First-principles data

At the harmonic transition-state theory on rev-vdW-DF2 level, Ir(111): cyclo[CCHCHCHCHCH]* → cyclo[CCCHCHCHCH]* + H* (remark: this method missed its lab check on barriers) shows a log10 k<sub>f</sub>(200 °C) in s⁻¹ of 3.8, a log10 k<sub>f</sub>(300 °C) in s⁻¹ of 5.6, a log10 k<sub>f</sub>(400 °C) in s⁻¹ of 6.9 and a log10 of the reverse rate constant in s⁻¹ at 300 °C, per site at unit coverages of 5.6.
According to HSE06 on r2SCAN geometries, an O vacancy holding one H (charge 0; as H on metal; the missing O was bonded to 1 In and 3 Zn; nearest metals Zn at 2.0 Å, Zn at 2.2 Å, Zn at 2.3 Å, In at 2.4 Å and Zn at 2.7 Å) in amorphous In-Zn-O with In:Zn = 1:2 (remark: not checked against measurements; a learned potential made the glass; it may ionize in a larger cell; this form is never the stable one in HSE06) has a standard deviation of the complete electron paramagnetic resonance line shape from hyperfine coupling to indium, gallium and hydrogen nuclei of 4.9 mT, a second-moment width √M<sub>2</sub> of the full In, Ga and H ESR hyperfine envelope omitting the nucleus with the largest share of M<sub>2</sub> of 4.1 mT and a spin participation ratio (as a fraction of a cell of about 160 atoms) of 0.045.
According to r²SCAN, a free-standing 2.34 nm thick (110) film of Ta (space group Im-3m) (10 atomic layers) has a relaxed interlayer distance between layers 1 and 2 from the top of 2.231 angstrom, a relaxed interlayer distance between layers 2 and 3 from the top of 2.344 angstrom and a relaxed interlayer distance between layers 3 and 4 from the top of 2.334 angstrom.
At the r²SCAN level, Os replacing Hf in m-hafnia (μ<sub>tot</sub>(q = +3) = 1 μB, μ<sub>tot</sub>(q = +2) = 2 μB) shows a generalized coordinate change ΔQ, charge states +3/+2 of 1.90 amu^½ Å and a ΔR<sub>max</sub> between charge states +3 and +2 of 0.09 angstrom.
According to HSE06, wurtzite Zn0.67Mg0.33O with Be on 8.33% of the cation sites (stress-free, one quasi-random Zn28Mg16Be4O48 cell, single domain) (remark: not checked against measurements) has a stiffness coefficient C11 of 215 GPa, a stiffness coefficient C12 of 115 GPa, a stiffness coefficient C13 of 102 GPa, a stiffness coefficient C33 of 203 GPa and a stiffness coefficient C44 of 51 GPa.
According to transition-state theory on rev-vdW-DF2//r2SCAN+rVV10, Mo(CO)6 adsorbed on a full inhibitor layer of hexanethiol (bound by HexSH → C6H13* + S* + ½ H2; 2.6 per nm²), less one molecule per cell, on Mo (110), bare (at a gas pressure of 10 Pa, in a 1.54 nm² simulation cell) (remark: not checked against measurements; the adsorbed molecule has taken so much charge that it has all but reacted; with estimated vibrations) has a lg θ<sub>eq</sub> for molecular adsorption at 250 °C, with no reactions considered of 0.0.
At the r2SCAN+rVV10 on r2SCAN geometries level, an excess La atom in non-crystalline Al<sub>2</sub>SiO<sub>5</sub> (q = +3, cell-to-cell mean) (remark: not checked against measurements; a learned potential made the glass; a lower path may be missing) shows a migration barrier over 10 Å from the lowest-energy site of 4.23 eV.
At the ωB97M-V//ωB97X-D3(BJ) level, the reactant complex of the gas-phase reaction Al(CH3CH(CH3)O)(CH3)2 + Si(OCH3)(OSiH3)3 → Al(CH3O)(CH3)2 + Si(OSiH3)3(OCH(CH3)2) (singlet; second reactant: a molecular model of a methoxy group; surface modeled: silica) (remark: not checked against measurements) shows a relative enthalpy at 298 K (vs. separated reactants) of -104.1 kJ mol⁻¹.